Computed values

Calculations on a neutral N vacancy (V_N) (site 1 of 8) in GeSi₅N₈ (#6) (28-atom cell) with RPBE+D3 yield a net spin moment of the cell of 1 μB and a largest spin moment on one atom of 0.216 μB. Calculations on a (001) slab of pyrite-type copper disulfide (5.8 Å film) with PBE yield a work function of 5.30 eV. Calculations on intermetallic LaTh₃Zn₂ (#42) with PBEsol yield a volume of 25.9 Å³ per atom. With PBE, we obtain for the (110) surface of WCrN2 (I4mm) (7.8 Å film) (remark: doubtful) a mean distance to the nearest neighbour of 1.930 Å, a distance between the film's outermost nuclei of 6.321 Å and a shortest distance between two atoms of 1.800 Å. With AM05, we obtain for a (010) slab of magnesium tin oxide MgSnO₂ (#11) (5.3 Å film) (remark: doubtful: it includes the strain energy of another functional's geometry) a surface energy of 0.85 J/m². Calculations on In4GaAsPSb3 (Cm) with PET-OMAD-S (machine-learned potential) yield a longitudinal speed of sound in a polycrystal of 3.748 km/s, a transverse speed of sound in a polycrystal of 1.992 km/s and an elastic Debye temperature of 213.3 K. Calculations on the (0001) surface of MoSn2 (P6222) (7.4 Å film) with PBEsol yield a work function of 4.26 eV. Calculations on a (100) slab of intermetallic GaAl (#65) (10.1 Å film) with PBEsol yield a mean distance to the nearest neighbour of 2.863 Å, a distance between the film's outermost nuclei of 8.348 Å and a shortest distance between two atoms of 2.820 Å. With PBEsol, we obtain for a sheet of Ga8Se5Te2S a hole mass (harmonic mean over directions) of 0.306 m_e and an energy of mixing from Ga8Se5S3 and Ga8Se5Te3 as such sheets of 2.994 meV/atom. Calculations on the (001) surface of CoSbS (P213) (11.5 Å film) with PET-OMat-S (machine-learned potential) yield a surface energy of 0.78 J/m². With r2SCAN, we obtain for a neutral Sb vacancy (V_Sb) in iron antimonate (FeSbO₄) (#65) (24-atom cell, from the pure elements) (remark: doubtful: it includes the strain energy of another functional's geometry) a formation energy of 10.51 eV. Calculations on a (10-10) slab of titanium rhenium silicide TiReSi (#189) (13.7 Å film) with PBEsol yield a density of states within about 0.2 eV of the Fermi level of 0.572 states/eV per atom.